Simulation summary

formula; case; theory; remark; result
amorphous InGaZnO₄ (a-InGaZnO₄); "Ga atom (bonded to 5 O; 3.49 Å from the defect) at interstitial H (charge -1; as a hydroxyl; nearest metals Zn at 2.2 Å, Zn at 2.3 Å, Ga at 2.4 Å, In at 2.7 Å and In at 3.0 Å)"; HSE06 on r2SCAN geometries; "such values missed their lab check; a learned potential made the glass; it may ionize in a larger cell; metals trap two of the electrons, and in HSE06 such forms are almost never as stable as charge +1; includes a lasting rearrangement of the glass"; quadrupole coupling C_Q of ⁷¹Ga 16.2 MHz
non-crystalline Ga-Zn oxide of metal composition Ga:Zn = 1:1; "Ga atom (bonded to 4 O; 3.95 Å from the defect) at an O vacancy holding one H (charge +1; as H on metal; the missing O was bonded to 2 Ga and 2 Zn; nearest metals Ga at 1.8 Å, Zn at 2.0 Å, Ga at 2.5 Å, Zn at 2.7 Å and Zn at 2.9 Å)"; HSE06 on r2SCAN geometries; "such values missed their lab check; a learned potential made the glass"; quadrupole coupling C_Q of ⁷¹Ga 20.1 MHz
amorphous In-Ga-Zn oxide (In:Ga:Zn = 1:3:2); Ga atom (bonded to 4 O at 1.82 to 1.85 Å), defect-free, quenched sample 2; r2SCAN with semicore states; "such values missed their lab check; a learned potential made the glass"; quadrupole coupling C_Q of ⁷¹Ga -13.1 MHz
amorphous Ga-Zn oxide (Ga:Zn = 1:2); Ga atom (bonded to 4 O at 1.80 to 1.91 Å), defect-free, quenched sample 1; HSE06 on r2SCAN geometries; "such values missed their lab check; a learned potential made the glass"; quadrupole coupling C_Q of ⁷¹Ga 18.6 MHz
amorphous In-Ga-Zn oxide (In:Ga:Zn = 3:1:1); "Ga atom (bonded to 5 O; 3.28 Å from the defect) at an O vacancy holding one H (charge +1; as H on metal; the missing O was bonded to 3 In; nearest metals In at 2.1 Å, In at 2.1 Å, In at 2.1 Å, Ga at 3.5 Å and In at 3.8 Å)"; HSE06 on r2SCAN geometries; "such values missed their lab check; a learned potential made the glass"; quadrupole coupling C_Q of ⁷¹Ga 16.7 MHz
amorphous In-Ga-Zn oxide (In:Ga:Zn = 1:2:1); "Ga atom (neighbours O at 1.85, 1.86, 1.88 and 2.28 Å; H at 1.66 Å; nearest metal Ga at 2.87 Å; 1.66 Å from the defect) at an O vacancy holding two H (charge 0; as two H on metals; the missing O was bonded to 1 In, 2 Ga and 1 Zn; nearest metals Zn at 1.9 Å, Ga at 2.0 Å, In at 2.2 Å, Ga at 3.0 Å and Ga at 3.2 Å)"; LAK on r2SCAN geometries; "such values missed their lab check; a learned potential made the glass; includes a lasting rearrangement of the glass"; "quadrupole coupling C_Q of ⁷¹Ga 8.9 MHz; field-gradient asymmetry η 0.55"
non-crystalline Ga-Zn oxide of metal composition Ga:Zn = 2:1; "Ga atom (bonded to 4 O; 3.20 Å from the defect) at an O vacancy holding one H (charge +1; as H on metal; the missing O was bonded to 3 Ga; nearest metals Ga at 1.8 Å, Ga at 2.0 Å, Ga at 2.3 Å, Zn at 3.2 Å and Ga at 3.3 Å)"; DFT (r2SCAN); "such values missed their lab check; a learned potential made the glass"; "quadrupole coupling C_Q of ⁷¹Ga 18.3 MHz; field-gradient asymmetry η 0.29"
amorphous multicomponent oxide with In, Ga and Zn cations in a mole ratio of 1:1:2; Ga atom (bonded to 4 O at 1.81 to 1.87 Å), quenched structure 4, no defects; DFT (r2SCAN); "such values missed their lab check; a learned potential made the glass"; "quadrupole coupling C_Q of ⁷¹Ga -9.5 MHz; field-gradient asymmetry η 0.30"
amorphous multicomponent oxide with In, Ga and Zn cations in a mole ratio of 2:1:2; "Ga atom (bonded to 4 O; 3.91 Å from the defect) at an O vacancy holding one H (charge +1; as H on metal; the missing O was bonded to 2 In and 2 Zn; nearest metals In at 2.1 Å, In at 2.3 Å, Zn at 2.5 Å, Zn at 3.1 Å and In at 3.7 Å)"; LAK on r2SCAN geometries; "such values missed their lab check; a learned potential made the glass"; quadrupole coupling C_Q of ⁷¹Ga -25.1 MHz
amorphous multicomponent oxide with In, Ga and Zn cations in a mole ratio of 2:1:1; "Ga atom (bonded to 5 O; 3.88 Å from the defect) at an O vacancy holding one H (charge -1; as H on metal; the missing O was bonded to 1 In, 1 Ga and 2 Zn; nearest metals In at 1.8 Å, Zn at 2.0 Å, Zn at 2.3 Å, Ga at 2.7 Å and Ga at 3.5 Å)"; DFT (r2SCAN); "such values missed their lab check; a learned potential made the glass; it may ionize in a larger cell; metals trap two of the electrons, and in HSE06 such forms are almost never as stable as charge +1"; "quadrupole coupling C_Q of ⁷¹Ga -13.4 MHz; field-gradient asymmetry η 0.72"
non-crystalline In-Ga oxide of metal composition In:Ga = 3:1; "Ga atom (bonded to 4 O; 3.73 Å from the defect) at interstitial H (charge -1; as H on metal; nearest metals In at 1.8 Å, In at 2.0 Å, Ga at 2.8 Å, In at 3.0 Å and Ga at 3.7 Å)"; DFT (r2SCAN); "such values missed their lab check; a learned potential made the glass; usually not the lowest form at this charge"; "quadrupole coupling C_Q of ⁷¹Ga -14.6 MHz; field-gradient asymmetry η 0.26"
amorphous multicomponent oxide with In, Ga and Zn cations in a mole ratio of 4:2:3; "Ga atom (bonded to 4 O; 3.78 Å from the defect) (the higher in coupling of 2 such) at an O vacancy (charge 0; the missing O was bonded to 2 In and 1 Ga; nearest metals Ga at 1.4 Å, In at 1.8 Å, In at 2.3 Å, Zn at 2.7 Å and Zn at 3.4 Å)"; DFT (r2SCAN); "such values missed their lab check; a learned potential made the glass"; "quadrupole coupling C_Q of ⁷¹Ga 17.7 MHz; field-gradient asymmetry η 0.36"
amorphous multicomponent oxide with In, Ga and Zn cations in a mole ratio of 3:1:2; "Ga atom (bonded to 4 O; 3.65 Å from the defect) at an O vacancy (charge +2; the missing O was bonded to 1 In, 1 Ga and 2 Zn; nearest metals Ga at 1.9 Å, In at 2.4 Å, Zn at 2.4 Å, Zn at 2.9 Å and Zn at 3.0 Å)"; HSE06 on r2SCAN geometries; "such values missed their lab check; a learned potential made the glass; includes a lasting rearrangement of the glass; the sign means little, as η is near 1"; quadrupole coupling C_Q of ⁷¹Ga 30.5 MHz
amorphous multicomponent oxide with In, Ga and Zn cations in a mole ratio of 1:4:1; "Ga atom (bonded to 6 O; 3.73 Å from the defect) at interstitial H (charge -1; as H on metal; nearest metals Ga at 1.6 Å, Ga at 1.7 Å, Ga at 2.9 Å, Ga at 3.1 Å and Ga at 3.2 Å)"; LAK on r2SCAN geometries; "such values missed their lab check; a learned potential made the glass; usually not the lowest form at this charge; the sign means little, as η is near 1"; quadrupole coupling C_Q of ⁷¹Ga -12.7 MHz
amorphous Ga₂O₃ (a-Ga₂O₃); "Ga atom (bonded to 4 O; 2.96 Å from the defect) at an O vacancy (charge +2; the missing O was bonded to 2 Ga; nearest metals Ga at 2.4 Å, Ga at 2.7 Å, Ga at 3.0 Å, Ga at 3.3 Å and Ga at 3.5 Å)"; HSE06 on r2SCAN geometries; "such values missed their lab check; a learned potential made the glass"; quadrupole coupling C_Q of ⁷¹Ga -23.8 MHz
amorphous multicomponent oxide with In, Ga and Zn cations in a mole ratio of 2:2:1; Ga atom (bonded to 4 O at 1.82 to 1.89 Å) (the higher in coupling of 2 such), quenched structure 4, no defects; DFT (r2SCAN); "such values missed their lab check; a learned potential made the glass"; "quadrupole coupling C_Q of ⁷¹Ga 24.8 MHz; field-gradient asymmetry η 0.60"
amorphous multicomponent oxide with In, Ga and Zn cations in a mole ratio of 5:1:3; "Ga atom (bonded to 4 O; 2.40 Å from the defect) at interstitial H (charge -1; as a hydroxyl; nearest metals Ga at 2.4 Å, Ga at 2.6 Å, Zn at 2.6 Å, In at 2.7 Å and In at 2.8 Å)"; LAK on r2SCAN geometries; "such values missed their lab check; a learned potential made the glass; it may ionize in a larger cell; metals trap two of the electrons, and in HSE06 such forms are almost never as stable as charge +1; includes a lasting rearrangement of the glass"; quadrupole coupling C_Q of ⁷¹Ga 9.2 MHz
amorphous Ga-Zn oxide (Ga:Zn = 5:1); "Ga atom (bonded to 5 O; 3.82 Å from the defect) at an O vacancy holding one H (charge +1; as H on metal; the missing O was bonded to 3 Ga; nearest metals Ga at 1.7 Å, Ga at 1.8 Å, Ga at 2.2 Å, Ga at 3.5 Å and Ga at 3.5 Å)"; HSE06 on r2SCAN geometries; "such values missed their lab check; a learned potential made the glass"; quadrupole coupling C_Q of ⁷¹Ga 28.9 MHz
non-crystalline In-Ga oxide of metal composition In:Ga = 1:1; Ga atom (bonded to 4 O at 1.83 to 1.87 Å), quenched structure 4, no defects; DFT (r2SCAN); "such values missed their lab check; a learned potential made the glass"; "quadrupole coupling C_Q of ⁷¹Ga 9.0 MHz; field-gradient asymmetry η 0.82"
non-crystalline In-Ga oxide of metal composition In:Ga = 1:5; "Ga atom (bonded to 4 O; 3.97 Å from the defect) at an O vacancy (charge +2; the missing O was bonded to 1 In and 2 Ga; nearest metals Ga at 2.0 Å, In at 2.4 Å, Ga at 2.5 Å, Ga at 3.4 Å and Ga at 3.7 Å)"; DFT (r2SCAN); "such values missed their lab check; a learned potential made the glass; the structure isn't a minimum in HSE06; includes a lasting rearrangement of the glass"; "quadrupole coupling C_Q of ⁷¹Ga 13.2 MHz; field-gradient asymmetry η 0.42"
amorphous multicomponent oxide with In, Ga and Zn cations in a mole ratio of 1:1:4; Ga atom (bonded to 4 O at 1.82 to 1.87 Å) (the 3rd highest in coupling of 3 such), quenched structure 2, no defects; LAK on r2SCAN geometries; "such values missed their lab check; a learned potential made the glass"; quadrupole coupling C_Q of ⁷¹Ga 9.9 MHz